AlCo (Pm-3m), Ar bound to the Al vacancy by r2SCAN+rVV10 on rescaled r2SCAN geometries (remark: not checked against measurements; run without spin, though r2SCAN would give the crystal moments; the small cell strains the interstitial, raising its energy) => log10 of the vacancies per host atom needed to trap half of the Ar (100 °C) -96.5, log10 of the vacancies per host atom needed to trap half of the Ar (400 °C) -53.5, log10 of the vacancies per host atom needed to trap half of the Ar (800 °C) -33.6